First-principles data

1. rock salt AlN with Ca on 25% of the cation sites and Ge on 25% of the cation sites, stress-free, one quasi-random Al24Ca12Ge12N48 cell: LDA (remark: not checked against measurements) unit-cell dimension a 4.310 Å
2. a-InGaZnO4 terminated by OH at an areal density of 6.9 nm⁻², band of the rock of SiH2 bonded to two O (mixed with the skeletal bend at SiH2 bonded to two O; one mode per cell) at the reacting site after the step O-H* + O-SiH2(NEt2)* → (O)2SiH2* + HNEt2 (earlier: SiH2(NEt2)2 binds at O-H and loses NEt2 as HNEt2), cell area 1.2 nm²: r²SCAN+rVV10 (remark: one small patch, and a learned potential made the glass; the product may have lower forms) relative contribution of the named vibration to the band 45 %
3. diamond-cubic Ge in Fd-3m, Ni on Ge's site, neutral: PBEsol (remark: rough, as its electronic state depends on the k-points; the host's gap nearly or wholly closes in this functional; rough, as an atom is too loosely held to be harmonic; the force constants are rough) on-site spring constant k_min of nickel in the most compliant direction 9.8 eV/Å², intermediate principal value of the onsite force-constant tensor Φ_ii of the nickel atom 9.8 eV/Å², on-site force constant of Ni along the stiffest direction 14.4 eV/Å²
4. wurtzite AlN alloyed with In and La at 16.7% and 16.7% of the cation sites, respectively, cell and ions relaxed to zero stress, one Al32In8La8N48 SQS cell, single ferroelectric domain: r²SCAN+rVV10 (remark: not checked against measurements) elastic stiffness constant C11 256 GPa, elastic stiffness constant C12 122 GPa, elastic stiffness constant C13 99 GPa, elastic stiffness constant C33 284 GPa, elastic stiffness constant C44 70 GPa
5. interfacial Fe in the Ru(0001)/Ti-TiN(111) coincidence interface (Ti-terminated TiN), areal solute density 1/1.01 nm⁻², commensurate 16:13 surface cells, θ = 13.9°, ε(TiN) = 0.3%, 0.3%: r²SCAN (remark: not checked against measurements; an idealized interface, with no sites tried inside the TiN; the conductor would break within itself first) free-surface segregation energy in ruthenium, solute on the Ru fracture surface, referenced to a bulk substitutional site (negative if bound) -0.51 eV
6. CH3CHCHC* → CH3CCHC* + H* on Ir(100): r²SCAN+rVV10//rev-vdW-DF2 (remark: the same calculation in rev-vdW-DF2 missed its lab check) forward activation barrier from the adsorbed reactant 0.59 eV
7. (101) surface of α-cristobalite SiO2 with 4.9 Q³ silanols/nm², band of the bend of OH bonded to Si (the lower in wavenumber of 2 such; one mode per cell) at the reacting site before the step O-Ru(C5H5)* + H2O + H2O → O-Ru(OH)* + CpH + H2O (earlier: RuCp2 binds at O-H and loses Cp as CpH), cell area 1.6 nm²: PBEsol (remark: not checked against measurements; rough, from few k-points) in-plane infrared intensity I_x + I_y per cell 100 km/mol
8. anatase-phase TiO2 in which 1 Gd and 1 Ta replace Ti atoms in a cell of 16 formula units, most stable configuration found, fully relaxed cell, P1 symmetry: PBEsol (remark: not checked against measurements) lowest optical phonon frequency ω(Γ) for the 48-atom cell with no LO-TO correction 53 cm⁻¹, ω_max(Γ) (optical modes, 48-atom cell, no LO-TO splitting) 864 cm⁻¹